HfSn3S8 (P63mc) was studied in HSE06+D3, where its calculated direct gap E_g^dir equals 1.36 eV, its density equals 5.01 g/cm^3 and its E_compound − E_competing phases equals 50 meV/atom.
Within an optimally tuned hybrid (PBE-based), TlCuZn6Be6S14 (R3) is found to have a tuned amount of Fock exchange in the short range of 31.6 % and a spread of the Wannier function used for tuning of 2.07 Å².
Within DFT-r2SCAN, La10O10TeSe4 (#164) is found to have an elastic shear modulus of 49 GPa and an elastic modulus of 126 GPa.
Ba5Sc2Nb14O23F2 (I4/mmm) was studied in DFT-r2SCAN, where its elastic shear modulus equals 96 GPa and its elastic modulus equals 242 GPa.
Within r2SCAN+rVV10, ZnIn2SiP4 (#82) is found to have a formation energy per atom of -0.36 eV per atom.
Within DD-r2SCANH with spin-orbit coupling, Al2TeO6 (P-31m) is found to have a calculated electronic band gap of 5.00 eV.
CuTi27N26 (Fm-3m) (no spin) was studied in DFT-r2SCAN, where its density equals 5.48 g/cm^3, its cohesive energy per atom equals 6.54 eV per atom and its DOS at the Fermi level equals 0.388 per eV per atom.
Within DFT-HSE06, Ba7Hf4O13(O2)2 (#14) is found to have a calculated direct gap E_g^dir of 4.52 eV.
HfRu2Si2 (#139) was studied in DFT-r2SCAN, where its bulk elastic modulus equals 210 GPa.
Within r2SCAN+rVV10, Cs3Al11O18 (P21/m) is found to have a ⟨γ⟩_Wulff of 0.57 J m⁻², a surface area fraction of the dominant form on the equilibrium crystal shape of 70 %, a flatness of the Wulff polyhedron of 4.48, an elongation of the equilibrium morphology of 1.08, a degree of sphericity of the equilibrium crystal habit of 0.62 and a 5 nm particle formation energy of -3.041 eV per atom.
SnTaWO7 (#11) was studied in DFT-r2SCAN, where its net magnetic moment μ equals 0.00 μ_B/atom.
Pd5AuSn2 (#55) (slab: large) was studied in DFT-r2SCAN, where its r²SCAN adsorption energy of H equals -0.64 eV, its r²SCAN adsorption energy of S equals -0.82 eV and its E_ads(H) − E_ads(S) (r2SCAN) equals 0.18 eV.
Sr7PbS8 (#123) was studied in DFT-HSE06, where its calculated E_g (with SOC) equals 2.47 eV.
Within DFT-r2SCAN, the (110) face of FeRh2Cu (#225) is found to have an E_surf of 2.09 J m⁻².
The (2-1-14) face of Hf3Ta5C6N3 (#162) was studied in DFT-r2SCAN, where its E_surf equals 1.52 J m⁻².
Within DFT-r2SCAN, the H_i defect in Fe6Ga (#166) is found to have a H–host binding energy for a single guest atom of -0.14 eV, a ΔV on adding one H atom of 3.2 Å^3, a M_tot(host cell + one H atom) − M_tot(host cell) of 0.30 Bohr magnetons and a decrease in total magnetic moment on adding one H atom of -0.30 Bohr magnetons.
Within r2SCANh, MnAlN2 (#122) is found to have a calculated electronic band gap of 0.50 eV.
Within DFT-r2SCAN, zirconium monogermanide (#225) is found to have an average vacancy-set energy of 2.88 eV.
Within r2SCAN+rVV10, the (11-22) surface of Na2Se (P63/mmc) (against: water) is found to have a semi-local DFT ionization potential (IP) of 4.83 eV and a CBM depth below vacuum (semi-local functional) of 2.53 eV.
Within rev-vdW-DF2, Sb3AsI12Br8Cl24 (#1) is found to have a mean atomic volume of 33.3 Å³/atom.
Within r2SCAN+rVV10, Cu2WTe4 (#112) is found to have a formation energy per atom of -0.04 eV per atom.
Within DFT-HSE06, Li3Cu2AlSi2S8 (Pma2) is found to have a calculated electronic band gap of 2.33 eV.
MnBe2P2 (#164) (anion: P) was studied in DFT-r2SCAN, where its energy change on hydrolysis to give PH3 equals -2.77 eV per H₂O.
Within DFT-HSE06, the neutral V_O defect in TlY3O6 (#206) (oxygen-rich environment) is found to have an energy of formation of 3.21 eV.